DFT results

Task: estimate the DD-RSH-CAM result for a missing silicon atom (V_{Si}) in Ru3Al2Si3 (space group P-1) (2i site at (0.27, 0.03, 0.52)).
Answer: acceptor ionization energy (0/−) 0.00 eV, E_CBM - E(0/−) 0.42 eV, E(−/2−) - E_VBM 0.00 eV, E_CBM - E(−/2−) 0.42 eV, E(2−/3−) - E_VBM 0.02 eV and E_CBM - E(2−/3−) 0.40 eV

Task: estimate the r2SCAN meta-GGA result for the (100) facet of lacunar spinel GaTa4Se8 (top layer 4 Se, then 2 Ta).
Answer: work function 4.68 eV

Task: estimate the r2SCAN with HSE06 band edges result for N on Si's site in SrSiN2 (space group P21/c) (in the growth that favours it most).
Answer: formation energy at the VBM for charge state +1 5.67 eV

Q: What does DD-RSH-CAM give for a missing silver atom (V_{Ag}) in AgZn2AlTe4 (space group I-42m)?
A: The acceptor ionization energy (0/−) is 0.05 eV and the E_CBM - E(0/−) is 2.45 eV.

Task: estimate the r2SCAN with HSE06 band edges result for an yttrium-for-calcium substitution (Y_{Ca}) in Ca4(CN2)N2 (space group Pnma) (4c site (0.14, 0.25, 0.76), most favorable growth conditions for this defect).
Answer: formation energy at the VBM for charge state +1 -1.18 eV

Q: What does r2SCAN+rVV10 give for TlH2SI (space group Pmma)?
A: The distance to the convex hull is 58 meV/atom, the cohesive energy (E_coh) is 2.65 eV/atom, the theoretical density is 4.24 g/cm³ and the heat of formation with spin-orbit effects included is -0.301 eV/atom.

Q: What does HSE06 hybrid DFT give for the (110) facet of cubic Mg3N2 (top layer Mg2N, then Mg2N2, from the bulk band edges)?
A: The CBM depth below vacuum is 2.17 eV.

Task: estimate the r2SCAN with HSE06 band edges result for a cobalt-for-bismuth substitution (Co_{Bi}) in BaBiSbO6 (space group P-31c) (remark: further charges may be stable).
Answer: emission FWHM at room temperature for electron capture in charge state +1 0.50 eV

Task: estimate the r2SCAN+rVV10 with HSE06 band edges result for O on F's site in C8H4F3N (space group P21/c) (site 4e at 0.44 0.51 0.36, in equilibrium with the phases into which the crystal would decompose).
Answer: formation energy at the VBM for charge state +1 1.92 eV, formation energy at the VBM for charge state 0 2.12 eV and formation energy at the VBM for charge state -1 3.98 eV

Q: What does r2SCAN meta-GGA give for the (100) surface of ScIrGe (space group Pnma) (ending in Sc over Ir)?
A: The surface energy γ is 1.86 J/m².

Task: estimate the r2SCAN meta-GGA result for a neutral V vacancy in V5Ge3B (space group P63/mcm) (site 4d at 1/3 2/3 0, V-rich).
Answer: formation energy without structural relaxation 1.78 eV and net magnetic moment change Δμ 1 μ_B

Q: What does r2SCAN with HSE06 band edges give for a potassium-for-barium substitution (K_{Ba}) in Ba2ScO3F (space group I4mm) (Wyck. 2a, frac. coords. 0 0 0) (remark: further charges may be stable)?
A: The acceptor ionization energy (0/−) is 0.67 eV and the E_CBM - E(0/−) is 4.37 eV.